Calculated properties

ωB97M-V/SMD//B3LYP-D4 with 12 explicit outer waters run on aqueous equilibrium [Pb(H2O)6]²⁺ + C10H12N2O8⁴⁻ ⇌ [Pb(C10H12N2O8)]²⁻ + 6 H2O, ligand, in any protonation state: ethylenediaminetetraacetate (remark: this method missed its lab check; the method's mean absolute error on like measurements is 2.5 log units) finished: log stability constant (log₁₀ K) at 25 °C = 30.4, ΔrG⦵(25 °C) = -173.3 kJ/mol
ωB97M-V/SMD//B3LYP-D4 with no outer waters run on formation of [RuI2(H2O)4]⁺ from [RuI(H2O)5]²⁺ and I⁻ in water with loss of H2O (remark: this method missed its lab check; the method's mean absolute error on like measurements is 9.3 log units) finished: log stability constant (log₁₀ K) at 25 °C = 8.0, ΔrG⦵(25 °C) = -45.8 kJ/mol
ωB97M-V/SMD//B3LYP-D4 with no outer waters run on reaction [Co(H2O)6]²⁺ + C7H5N2⁻ ⇌ [Co(C7H6N2)(OH)(H2O)3]⁺ + 2 H2O in aqueous solution, ligand, in any protonation state: benzimidazole (remark: this method missed its lab check; the method's mean absolute error on like measurements is 9.3 log units) finished: log stability constant (log₁₀ K) at 25 °C = 9.1, ΔrG⦵(25 °C) = -52.0 kJ/mol
PBE0-D3(BJ)/SMD//B3LYP-D4 with 12 explicit outer waters run on conversion of [Cu(CN)(H2O)3] to [Cu(CN)2(H2O)2]⁻ in water by uptake of one CN⁻ anion and loss of H2O, ligand, in any protonation state: cyanide (remark: the same calculation in ωB97M-V/SMD missed its lab check; the method's mean absolute error on like measurements is 3.3 log units) finished: log stability constant (log₁₀ K) at 25 °C = 13.2
ωB97M-V/SMD//B3LYP-D4 with no outer waters run on the aqueous equilibrium [Mo(H2O)6]³⁺ + C2H6O7P2²⁻ ⇌ [Mo(C2H6O7P2)(H2O)4]⁺ + 2 H2O, ligand, in any protonation state: 1-hydroxyethane-1,1-diphosphonate (remark: this method missed its lab check; the method's mean absolute error on like measurements is 9.3 log units) finished: log stability constant (log₁₀ K) at 25 °C = 22.6, ΔrG⦵(25 °C) = -129.2 kJ/mol
DLPNO-CCSD(T)/CBS//B3LYP-D4 plus ωB97M-V/SMD solvation with no outer waters run on displacement of 3 H2O from aqueous [Sc(H2O)7]³⁺ by one C6H4O2²⁻ ion to form [Sc(C6H4O2)(H2O)4]⁺, ligand, in any protonation state: catecholate (remark: the same calculation in ωB97M-V/SMD missed its lab check; the method's mean absolute error on like measurements is 9.5 log units) finished: log stability constant (log₁₀ K) at 25 °C = 39.6
LC-ωPBE-D3(BJ)/SMD//B3LYP-D4 with no outer waters run on reaction [Ce(C6H4O2)2(H2O)4]⁻(aq) + C6H4O2²⁻(aq) ⇌ [Ce(C6H4O2)2(C6H5O2)(OH)]³⁻(aq) + 3 H2O, ligand, in any protonation state: catecholate (remark: the same calculation in ωB97M-V/SMD missed its lab check; the method's mean absolute error on like measurements is 10.4 log units) finished: log stability constant (log₁₀ K) at 25 °C = 15.0
r²SCAN-D4/SMD//B3LYP-D4 with 12 explicit outer waters run on aqueous equilibrium [Co(C2H4NO2)2(H2O)2] + C2H4NO2⁻ ⇌ [Co(C2H4NO2)3]⁻ + 2 H2O, ligand, in any protonation state: glycinate (remark: the same calculation in ωB97M-V/SMD missed its lab check; the method's mean absolute error on like measurements is 2.9 log units) finished: log stability constant (log₁₀ K) at 25 °C = 2.7
ωB97M-V/SMD//B3LYP-D4 with 12 explicit outer waters run on [Hg(C2H3N3)(H2O)5]²⁺ + C2H3N3 = [Hg(C2H3N3)2(H2O)3]²⁺ + 2 H2O (aqueous), ligand, in any protonation state: 1,2,4-triazole (remark: this method missed its lab check; the method's mean absolute error on like measurements is 2.5 log units) finished: log stability constant (log₁₀ K) at 25 °C = 6.2, ΔrG⦵(25 °C) = -35.5 kJ/mol
PBE0-D3(BJ)/SMD//B3LYP-D4 with 12 explicit outer waters run on aqueous complexation reaction [Co(H2O)6]³⁺ + C6H4N3⁻ = [Co(C6H5N3)(OH)(H2O)4]²⁺ + H2O, ligand, in any protonation state: benzotriazole (remark: the same calculation in ωB97M-V/SMD missed its lab check; the method's mean absolute error on like measurements is 3.3 log units) finished: log stability constant (log₁₀ K) at 25 °C = 9.9
ωB97M-V/C-PCM//B3LYP-D4 with no outer waters run on complex formation step NH3 + [Bi(NH3)2(H2O)6]³⁺ ⇌ [Bi(NH3)3(H2O)5]³⁺ + H2O in aqueous medium (remark: the same calculation in ωB97M-V/SMD missed its lab check) finished: log stability constant (log₁₀ K) at 25 °C = 4.8
LC-ωPBE-D3(BJ)/SMD//B3LYP-D4 with no outer waters run on aqueous equilibrium [Ag(C2H3O2)(H2O)2] + C2H3O2⁻ ⇌ [Ag(C2H3O2)2]⁻ + 2 H2O, ligand, in any protonation state: acetate (remark: the same calculation in ωB97M-V/SMD missed its lab check; the method's mean absolute error on like measurements is 10.4 log units) finished: log stability constant (log₁₀ K) at 25 °C = 5.8
ωB97M-V/C-PCM//B3LYP-D4 with no outer waters run on conversion of [Au(C2H3O2)(H2O)] to [Au(C2H3O2)2]⁻ in water by uptake of one C2H3O2⁻ anion and loss of H2O, ligand, in any protonation state: acetate (remark: the same calculation in ωB97M-V/SMD missed its lab check) finished: log stability constant (log₁₀ K) at 25 °C = 10.5
r²SCAN-D4/SMD//B3LYP-D4 with no outer waters run on NH2OH binding to [Pt(NH2OH)(H2O)3]²⁺ in water (giving [Pt(NH2OH)2(H2O)2]²⁺ + H2O), ligand, in any protonation state: hydroxylamine (remark: the same calculation in ωB97M-V/SMD missed its lab check; the method's mean absolute error on like measurements is 10.1 log units) finished: log stability constant (log₁₀ K) at 25 °C = 13.4
PBE0-D3(BJ)/SMD//B3LYP-D4 with 12 explicit outer waters run on the aqueous equilibrium [Mo(H2O)6]³⁺ + C5H7O2⁻ ⇌ [Mo(C5H7O2)(H2O)4]²⁺ + 2 H2O, ligand, in any protonation state: acetylacetonate (remark: the same calculation in ωB97M-V/SMD missed its lab check; the method's mean absolute error on like measurements is 3.3 log units) finished: log stability constant (log₁₀ K) at 25 °C = 17.2
ωB97M-V/SMD//B3LYP-D4 with 12 explicit outer waters run on formation of [Mn(C6H5O7)(H2O)3] and 3 H2O from aqueous [Mn(H2O)6]³⁺ and C6H5O7³⁻, ligand, in any protonation state: citrate (remark: this method missed its lab check; the method's mean absolute error on like measurements is 2.5 log units) finished: log stability constant (log₁₀ K) at 25 °C = 22.2, ΔrG⦵(25 °C) = -126.5 kJ/mol
r²SCAN-D4/SMD//B3LYP-D4 with 12 explicit outer waters run on displacement of 3 H2O from aqueous [Ce(H2O)8]³⁺ by one C5H7NO4²⁻ ion to form [Ce(C5H7NO4)(H2O)5]⁺, ligand, in any protonation state: L-glutamate (remark: the same calculation in ωB97M-V/SMD missed its lab check; the method's mean absolute error on like measurements is 2.9 log units; Ce's f orbital was held fixed, which can move it by several kJ/mol) finished: log stability constant (log₁₀ K) at 25 °C = 9.4
r²SCAN-D4/SMD//B3LYP-D4 with no outer waters run on formation of [GaI2(H2O)4]⁺ from [GaI(H2O)5]²⁺ and I⁻ in water with loss of H2O (remark: the same calculation in ωB97M-V/SMD missed its lab check; the method's mean absolute error on like measurements is 10.1 log units) finished: log stability constant (log₁₀ K) at 25 °C = 1.9
r²SCAN-D4/SMD//B3LYP-D4 with no outer waters run on [Pd(C2H8N2)(H2O)2]²⁺ + C2H8N2 = [Pd(C2H8N2)2]²⁺ + 2 H2O (aqueous), ligand, in any protonation state: ethylenediamine (remark: the same calculation in ωB97M-V/SMD missed its lab check; the method's mean absolute error on like measurements is 10.1 log units) finished: log stability constant (log₁₀ K) at 25 °C = 25.7
ωB97M-V/SMD//B3LYP-D4 with 12 explicit outer waters plus a DLPNO-CCSD(T) correction found without them run on binding of C2H7NO to [Rh(H2O)6]³⁺ in water to give [Rh(C2H7NO)(H2O)4]³⁺ and 2 H2O, ligand, in any protonation state: ethanolamine (remark: the same calculation in ωB97M-V/SMD missed its lab check; the method's mean absolute error on like measurements is 2.3 log units) finished: log stability constant (log₁₀ K) at 25 °C = 16.3
ωB97M-V/SMD//B3LYP-D4 with 12 explicit outer waters run on aqueous complexation reaction [Ce(H2O)8]³⁺ + C3H5O3⁻ = [Ce(C3H5O3)(H2O)7]²⁺ + H2O, ligand, in any protonation state: L-lactate (remark: this method missed its lab check; the method's mean absolute error on like measurements is 2.5 log units) finished: log stability constant (log₁₀ K) at 25 °C = 3.7, ΔrG⦵(25 °C) = -21.1 kJ/mol
ωB97M-V/SMD//B3LYP-D4 with 12 explicit outer waters plus a DLPNO-CCSD(T) correction found without them run on the aqueous equilibrium [Sn(H2O)5]²⁺ + NH2OH ⇌ [Sn(NH2OH)(H2O)4]²⁺ + H2O, ligand, in any protonation state: hydroxylamine (remark: the same calculation in ωB97M-V/SMD missed its lab check; the method's mean absolute error on like measurements is 2.3 log units) finished: log stability constant (log₁₀ K) at 25 °C = 1.0
ωB97M-V/SMD//B3LYP-D4 with no outer waters run on replacement of H2O in [CeF3(H2O)4] by F⁻ to form [CeF4(H2O)3]⁻ in aqueous solution (remark: this method missed its lab check; the method's mean absolute error on like measurements is 9.3 log units) finished: log stability constant (log₁₀ K) at 25 °C = 9.9, ΔrG⦵(25 °C) = -56.7 kJ/mol
ωB97M-V/SMD//B3LYP-D4 with no outer waters run on the aqueous equilibrium [Cu(NO3)2(H2O)4] + NO3⁻ ⇌ [Cu(NO3)3(H2O)2]⁻ + 2 H2O, ligand, in any protonation state: nitrate (remark: this method missed its lab check; the method's mean absolute error on like measurements is 9.3 log units) finished: log stability constant (log₁₀ K) at 25 °C = 2.1, ΔrG⦵(25 °C) = -11.8 kJ/mol